Mg5Ni (space group P-62m) by PBEsol+SOC → near-Fermi-level density of states (DOS, window half-width ≈ 0.4 eV) 0.441 states/eV per atom
BaGa (space group I4/mmm), Sn substituting for Ga, 3.12% Sn by PBEsol (remark: doubtful: the cells may differ in a second way, such as a distortion that only some of them made, so their differences needn't come from the stated change) → near-Fermi-level density of states (DOS, window half-width ≈ 0.4 eV) 0.709 states/eV per atom